{"formula": "Zn2SeTe", "sg": "P3m1", "case": "neutral Te-on-Zn antisite (next to 3 Se and 1 Te), 36-atom cell, from the pure elements", "xc": "HSE06", "defect formation energy [eV]": 3.57}
{"formula": "Cs2Tl3Br5", "sg": "C2/m", "case": "Zn substituting for Tl (6-fold site), 1 in 9", "xc": "HSE06", "remark": "doubtful: it includes the strain energy of another functional's geometry", "substitutional energy [eV]": 1.56}
{"formula": "Ag5BiTe6", "sg": "C2/m", "xc": "PBEsol", "atomic volume [A^3/atom]": 25.0}
{"formula": "BeCd3Te4", "sg": "I-42m", "xc": "rMS-RPBEl", "formation energy from the elements [eV/atom]": -0.43}
{"formula": "TiWNi2Si2", "sg": "P2_1/m", "xc": "HISS", "computed band gap Eg [eV]": 0.00}
{"formula": "InSnSe3", "sg": "P-1", "case": "(001) face, 14.4 Å thick film", "xc": "optPBE-vdW", "N(E) within ~0.2 eV of EF [states/eV per atom]": 0.292}
{"formula": "PdSn5", "sg": "Fmmm", "case": "Ga substituting for Sn (site 1 of 3), 1 in 20", "xc": "PBEsol", "N(E) within ~0.4 eV of EF [states/eV per atom]": 0.432}
{"formula": "TiCuAl", "sg": "Imma", "xc": "r2SCAN", "unit cell dimension a [angstrom]": 4.949, "unit-cell edge length b [angstrom]": 5.081, "c [angstrom]": 6.908}
{"formula": "TiNb2Si2", "sg": "P4/mbm", "xc": "r2SCAN", "unit cell dimension a [angstrom]": 6.667, "c [angstrom]": 3.494, "ρ [g/cm3]": 6.199, "average nearest-neighbour interatomic distance [angstrom]": 2.514, "minimum atomic pair distance r_min [angstrom]": 2.398}
{"formula": "Cu2ZnSiSSe3", "sg": "Cm", "case": "(010) face, 7.7 Å thick film", "xc": "HSE06", "ionization potential (IP) [eV]": 6.11}
{"formula": "Bi2In2STe5", "sg": "P2/m", "xc": "rev-vdW-DF2", "N(E) within ~0.4 eV of EF [states/eV per atom]": 0.419}
{"formula": "VTlF2", "sg": "R-3m", "xc": "PBEsol", "atomic volume [A^3/atom]": 19.2}
{"formula": "HfTeSe4", "sg": "P2/m", "case": "freestanding sheet, 1 layer thick", "xc": "HSE06+D3(BJ)", "ionization potential (IP) [eV]": 5.91}
{"formula": "Sr2AgAl", "sg": "P21/m", "case": "(010) surface, 11.6 Å film", "xc": "HSE06", "remark": "doubtful: it includes the strain energy of another functional's geometry", "specific surface energy [J m⁻²]": 0.62}
{"formula": "A15 Ti3Pt", "case": "Au replacing Ti (Au_Ti), sublattice concentration 1/24", "xc": "PBEsol", "N(E) within ~0.4 eV of EF [states/eV per atom]": 1.090}
{"formula": "Li2Ag2TiS4", "sg": "I-42m", "case": "Zr replacing Ti (Zr_Ti), sublattice concentration 1/4", "xc": "r2SCAN", "computed largest energy gap near the Fermi level [eV]": 1.811, "computed energy separation between the highest filled and lowest empty states [eV]": 1.811}